When the Zr4C3N (01-18) surface (space group R-3m) is calculated with r2SCAN (remark: on (01−18), with the saddle 0.53 eV below the gas), the barrier to splitting gaseous H2O in r2SCAN is 0.00 eV.

We ran r2SCAN on the (001) facet of Ta2WAu intermetallic (space group P4/nmm) (remark: on (001), next to Au) and found that its barrier to splitting gaseous H2O in r2SCAN is 0.96 eV, its barrier to splitting adsorbed H2O in r2SCAN is 1.21 eV, its transition-state energy for splitting H2O in r2SCAN is 0.96 eV and its energy of H2O's fragments side by side in r2SCAN is 0.24 eV.

When the (110) surface of Ni3Al2 (space group I4/mmm) is calculated with r2SCAN (remark: on (110), with the saddle 0.02 eV below the gas), the barrier to splitting gaseous H2O in r2SCAN is 0.00 eV.

When the (10-10) facet of tantalum gallium carbide Ta3GaC2 (space group P6_3/mmc) is calculated with r2SCAN (remark: on (10−10), with the saddle 0.27 eV below the gas), the barrier to splitting gaseous H2O in r2SCAN is 0.00 eV.

When the (010) facet of cobalt vanadium nitride Co2VN3 (space group Imm2) is calculated with r2SCAN (remark: on (010), with the saddle 0.78 eV below the gas), the barrier to splitting gaseous H2O in r2SCAN is 0.00 eV.

When the (0001) surface of Ru3Ir (space group P63/mmc) is calculated with r2SCAN (remark: on (0001), O next to Ru, H to Ir), the barrier to splitting gaseous H2O in r2SCAN is 0.22 eV, the barrier to splitting adsorbed H2O in r2SCAN is 0.77 eV, the transition-state energy for splitting H2O in r2SCAN is 0.22 eV and the energy of H2O's fragments side by side in r2SCAN is -1.19 eV.

When the (12-1) facet of ScNiPd4Pt8 intermetallic (space group P-1) is calculated with r2SCAN (remark: on (12−1), with the saddle 0.69 eV below the gas), the barrier to splitting gaseous H2O in r2SCAN is 0.00 eV.

When the (001) facet of Nb3Au intermetallic (space group P4/mmm) is calculated with r2SCAN (remark: on the Nb side of (001), with the saddle 0.46 eV below the gas), the barrier to splitting gaseous H2O in r2SCAN is 0.00 eV.

When the (0001) facet of hafnium lead carbide Hf15Pb6C10 (space group P-3m1) is calculated with r2SCAN (remark: on (0001), next to Pb), the barrier to splitting gaseous H2O in r2SCAN is 1.75 eV, the barrier to splitting adsorbed H2O in r2SCAN is 1.85 eV, the transition-state energy for splitting H2O in r2SCAN is 1.75 eV and the energy of H2O's fragments side by side in r2SCAN is 1.41 eV.

When the (0001) facet of zirconium lead carbide Zr3Pb2C2 (space group R-3m) is calculated with r2SCAN (remark: on (0001), next to Pb), the barrier to splitting gaseous H2O in r2SCAN is 1.44 eV, the barrier to splitting adsorbed H2O in r2SCAN is 1.54 eV, the transition-state energy for splitting H2O in r2SCAN is 1.44 eV and the energy of H2O's fragments side by side in r2SCAN is 1.05 eV.

We ran r2SCAN on the Hf6C2N5 (0001) surface (space group R-3m) (remark: on (0001), O next to Hf, H to Hf and N) and found that its barrier to splitting gaseous H2O in r2SCAN is 0.02 eV, its barrier to splitting adsorbed H2O in r2SCAN is 0.46 eV and its transition-state energy for splitting H2O in r2SCAN is 0.02 eV.

We ran r2SCAN on the (412) facet of Pd13Tl3 intermetallic (space group Pmm2) (remark: on the first side of (412), next to Pd) and found that its barrier to splitting gaseous H2O in r2SCAN is 0.68 eV, its barrier to splitting adsorbed H2O in r2SCAN is 1.11 eV, its transition-state energy for splitting H2O in r2SCAN is 0.68 eV and its energy of H2O's fragments side by side in r2SCAN is -0.13 eV.

We ran r2SCAN on the (0001) surface of Ta2Ag2Al2C (space group R-3m) (remark: on (0001), next to Ag) and found that its barrier to splitting gaseous H2O in r2SCAN is 1.29 eV, its barrier to splitting adsorbed H2O in r2SCAN is 1.57 eV, its transition-state energy for splitting H2O in r2SCAN is 1.29 eV and its energy of H2O's fragments side by side in r2SCAN is 0.70 eV.

When the (100) surface of Hf12Re5Os4Au5 (space group Cmmm) is calculated with r2SCAN (remark: on (100), next to Au), the barrier to splitting gaseous H2O in r2SCAN is 1.00 eV, the barrier to splitting adsorbed H2O in r2SCAN is 1.26 eV, the transition-state energy for splitting H2O in r2SCAN is 1.00 eV and the energy of H2O's fragments side by side in r2SCAN is 0.46 eV.

When the (001) facet of Rh6ZnAl5 intermetallic (space group Immm) is calculated with r2SCAN (remark: on the Rh2ZnAl side of (001), nearest to Al and Rh), the barrier to splitting gaseous H2O in r2SCAN is 0.16 eV, the barrier to splitting adsorbed H2O in r2SCAN is 0.55 eV, the transition-state energy for splitting H2O in r2SCAN is 0.16 eV and the energy of H2O's fragments side by side in r2SCAN is -0.90 eV.

When the (201) facet of Ir6ZnAl5 intermetallic (space group Cmmm) is calculated with r2SCAN (remark: on (201), with the saddle 0.05 eV below the gas), the barrier to splitting gaseous H2O in r2SCAN is 0.00 eV.

When the (001) surface of TiMo2Au (space group P4/nmm) is calculated with r2SCAN (remark: on (001), next to Au), the barrier to splitting gaseous H2O in r2SCAN is 0.97 eV, the barrier to splitting adsorbed H2O in r2SCAN is 1.28 eV, the transition-state energy for splitting H2O in r2SCAN is 0.97 eV and the energy of H2O's fragments side by side in r2SCAN is 0.38 eV.

When the (0001) facet of titanium silver carbide Ti2AgC (space group P-3m1) is calculated with r2SCAN (remark: on (0001), next to Ag), the barrier to splitting gaseous H2O in r2SCAN is 1.30 eV, the barrier to splitting adsorbed H2O in r2SCAN is 1.58 eV and the transition-state energy for splitting H2O in r2SCAN is 1.30 eV.

When the (001) facet of hafnium gold aluminum nitride Hf7Au6Al2N5 (space group Cm) is calculated with r2SCAN (remark: on the second side of (001), next to Au), the barrier to splitting gaseous H2O in r2SCAN is 1.37 eV, the barrier to splitting adsorbed H2O in r2SCAN is 1.66 eV and the transition-state energy for splitting H2O in r2SCAN is 1.37 eV.

When the (115) facet of platinum silicide Pt3Si (space group P4/nmm) is calculated with r2SCAN (remark: on (115), O next to Si, H to Pt), the barrier to splitting gaseous H2O in r2SCAN is 0.08 eV, the barrier to splitting adsorbed H2O in r2SCAN is 0.49 eV, the transition-state energy for splitting H2O in r2SCAN is 0.08 eV and the energy of H2O's fragments side by side in r2SCAN is -0.82 eV.

We ran r2SCAN on the (0001) facet of sodium platinum phosphide Na2Pt3P (space group R-3m) (remark: on (0001), O next to Na, H to Na and Pt) and found that its barrier to splitting gaseous H2O in r2SCAN is 0.36 eV, its barrier to splitting adsorbed H2O in r2SCAN is 1.06 eV and its transition-state energy for splitting H2O in r2SCAN is 0.36 eV.

When the (001) surface of TiMo2Sb (space group P4/nmm) is calculated with r2SCAN (remark: on (001), next to Sb), the barrier to splitting gaseous H2O in r2SCAN is 1.79 eV, the barrier to splitting adsorbed H2O in r2SCAN is 1.91 eV, the transition-state energy for splitting H2O in r2SCAN is 1.79 eV and the energy of H2O's fragments side by side in r2SCAN is 1.30 eV.

When the (001) facet of niobium rhodium telluride Nb4Rh17Te4 (space group Amm2) is calculated with r2SCAN (remark: on the Rh side of (001), next to Rh), the barrier to splitting gaseous H2O in r2SCAN is 1.08 eV, the barrier to splitting adsorbed H2O in r2SCAN is 1.38 eV, the transition-state energy for splitting H2O in r2SCAN is 1.08 eV and the energy of H2O's fragments side by side in r2SCAN is 0.62 eV.

When the (0001) facet of mercury titanium nitride Hg3Ti6N4 (space group P6_3/mmc) is calculated with r2SCAN (remark: on (0001), nearest to Hg), the barrier to splitting gaseous H2O in r2SCAN is 1.30 eV, the barrier to splitting adsorbed H2O in r2SCAN is 1.51 eV and the transition-state energy for splitting H2O in r2SCAN is 1.30 eV.

When the (110) facet of copper gallium selenide Cu3Ga4Se8 (space group P1) is calculated with r2SCAN (remark: on the Se side of (110), O next to Ga, H to Se), the barrier to splitting gaseous H2O in r2SCAN is 0.13 eV, the barrier to splitting adsorbed H2O in r2SCAN is 1.07 eV, the transition-state energy for splitting H2O in r2SCAN is 0.13 eV and the energy of H2O's fragments side by side in r2SCAN is -0.17 eV.

When the (0001) surface of Mg3Ti4N2 (space group P63/mmc) is calculated with r2SCAN (remark: on (0001), nearest to Mg), the barrier to splitting gaseous H2O in r2SCAN is 0.12 eV, the barrier to splitting adsorbed H2O in r2SCAN is 0.52 eV and the transition-state energy for splitting H2O in r2SCAN is 0.12 eV.

We ran r2SCAN on the L10 NiPt (101) surface (remark: on (101), O next to Ni, H to Pt) and found that its barrier to splitting gaseous H2O in r2SCAN is 0.32 eV, its barrier to splitting adsorbed H2O in r2SCAN is 0.83 eV and its transition-state energy for splitting H2O in r2SCAN is 0.32 eV.

We ran r2SCAN on the (110) facet of CoIrZnAl intermetallic (space group F-43m) (remark: on (110), with the saddle 0.14 eV below the gas) and found that its barrier to splitting gaseous H2O in r2SCAN is 0.00 eV.

When the (111) facet of iron nickel boride FeNiB (space group Fmmm) is calculated with r2SCAN (remark: on (111), O next to Fe and Ni, H to B and Ni), the barrier to splitting gaseous H2O in r2SCAN is 0.10 eV, the barrier to splitting adsorbed H2O in r2SCAN is 0.78 eV and the transition-state energy for splitting H2O in r2SCAN is 0.1 eV.

When the (001) facet of WNi5Cu3 intermetallic (space group Pmm2) is calculated with r2SCAN (remark: on the NiCu2 side of (001), next to Cu and Ni), the barrier to splitting gaseous H2O in r2SCAN is 0.11 eV, the barrier to splitting adsorbed H2O in r2SCAN is 0.68 eV, the transition-state energy for splitting H2O in r2SCAN is 0.11 eV and the energy of H2O's fragments side by side in r2SCAN is -0.99 eV.

We ran r2SCAN on the LiMgMnIn12Al2As16 (010) surface (space group Fmm2) (remark: on the LiMgMnIn2As4 side of (010), with the saddle 0.72 eV below the gas) and found that its barrier to splitting gaseous H2O in r2SCAN is 0.00 eV.

When the Ni26Pt5AuGe29Si2B (011) surface (space group Pm) is calculated with r2SCAN (remark: on the Ge7B side of (011), with the saddle 0.30 eV below the gas), the barrier to splitting gaseous H2O in r2SCAN is 0.00 eV.